Computed values

According to r2SCAN on HSE06 geometries, chlorine substituting for oxygen paired with magnesium substituting for zirconium (Cl_{O}–Mg_{Zr}) in baddeleyite (ZrO₂) (charge 0, spin 1/2, on the O site with 3 Zr at a mean 2.09 Å, about C1 symmetry, nucleus: Zr with 6 O at 2.05 to 2.25 Å and 1 Cl at 2.67 Å, 5.1 Å from the atom with the most spin) (remark: this charge is never the stable one) has a ⁹¹Zr nuclear quadrupole coupling constant (NQCC) of -44.1 MHz and an integrated spin magnetization in the atom's Voronoi volume of 0.008 electrons.